Computed values

| crystal | system | theory | remark | result |
|---|---|---|---|---|
| O-vacancy defect with both H and F introduced, close to the am-SiO2/am-InGaZnO4 interface in model 2 | in the amorphous SiO2, 0.4 Å away from interface 1 | HSE06 | one site in one model | total spin moment in charge state 0 0.00 μB |
| freestanding monolayer 2H-WSe2 under 2% biaxial tension with one W vacancy | - | HSE06 | such sites, shapes and spins missed their lab check | total spin magnetisation (q = 0) 0.0 μB |
| an O vacancy near the interface of SiO2 on 4H-SiC(11-20) | 0.6 Å into the amorphous SiO2 from interface 1, at a site bonded to 2 Si | HSE06 | one site in one model | total spin moment in charge state +1 1 μB; shortest Si-Si distance across the vacancy in charge state +1 2.73 Å; Hirshfeld spin moment of the Si atom carrying the most spin, charge state +1 0.22 μB |
| a Si vacancy near the interface of SiO2 on Si(110) | 1.0 Å into the Si from interface 1, at a site bonded to 1 O + 3 Si | HSE06 | one site in one model | total spin moment in charge state +2 0.00 μB; closest O···Si approach across the vacancy at charge state +2 1.65 Å |